First-principles data

We ran r²SCAN on Cs5F4Cl (C2/m) (+1.12% shear strain between [100] and [010]) and found that its static ε_r is 10.0.
When InB4N5 (I-4m2) is calculated with GGA-PBEsol, the static ε_r is 11.5.
We ran r²SCAN on Rb2TeS2 (Cmc21, orthorhombic) (under biaxial strain of +1% in the (001) plane) and found that its static ε_r is 8.5.
We ran r²SCAN on RbIn2TlSe4 (P-6m2) (-1% biaxial strain in the (10-10) plane) and found that its static ε_r is 18.3.